| Compound | Case | Functional | Remark | Result |
|---|---|---|---|---|
| the gas-phase dissociation AlF3(PMe3)⁺ (in loosely held pieces) → AlF2(PMe3)⁺ + F | - | ωB97M-V//ωB97X-D3(BJ) | not checked against measurements | energy change on dissociation at 0 K 3.59 eV |
| β-Ga2O3 | Os dopant on a Ga site, lowest-energy configuration for each charge state | DD-r2SCAN | not checked against measurements | relaxation volume in charge state +2 with the Fermi level at the valence band maximum 4.0 Å^3; Ω_rel for q = +2 with E_F at the conduction-band minimum 18.3 Å^3 |
| amorphous SiO2 of ordinary density, built by bond switching | one N2 molecule, at one cell's bottleneck, in a ring of 10 Si and 10 O atoms, centred 2.62 Å from the nearest atom of the undisturbed glass, closest contact N to O 2.61 Å | rev-vdW-DF2 on r2SCAN+rVV10 geometries | the same calculation in r2SCAN+rVV10 missed its lab check on average over such films; the glass is a bond-switching model | E_a for permeation (highest transition state on the easiest route through the glass vs. the free gas) 0.36 eV; diffusion barrier (highest point on the lowest-barrier path through the glass, relative to the lowest-energy site) 0.64 eV |
| molecular O2 trapped interstitially in an amorphous In/Ga/Zn oxide, In:Ga:Zn = 1:2:1 | void-adjacent site where it sits as triplet O2 in charge state 0, one O not bonded to any metal, the other bonded to Zn at 2.46 Å | DD-PBE0 | a learned potential made the glass; not checked against measurements, and a related check on crystals missed; one site in one model | E_c − ε(0/2-) 1.03 eV; E_c − ε(0/1-) 1.00 eV; E_c − ε(1-/2-) 1.06 eV |